{"compound": "an O vacancy with added NH near the interface of amorphous SiO2 on amorphous InGaZnO4", "system": "3.3 Å into the amorphous InGaZnO4 from interface 1", "method": "HSE", "remark": "one site in one model; this method missed its lab check", "isotropic N-14 hyperfine coupling constant of the atom with the largest spin density, charge state +1 [MHz]": 30.9}